r²SCAN+D3(BJ) run on BaY (Cmmm) finished: near-Fermi-level density of states (DOS, window half-width ≈ 0.2 eV) = 1.714 states/eV per atom, ⟨vF⟩ = 2.323 10⁵ m/s, direction-averaged Drude plasma frequency = 2.947 eV, (ρλ)_avg over directions = 19.21 10⁻¹⁶ Ω m²
HSE06 run on CrB (chromium monoboride) (Cmcm), shear strain of +1.5% between the [001] and [010] directions finished: near-Fermi-level density of states (DOS, window half-width ≈ 0.2 eV) = 0.411 states/eV per atom, ⟨vF⟩ = 4.959 10⁵ m/s, ΔE vs. the undeformed cell = 1.432 meV/atom, shear stress τ = 3.768 GPa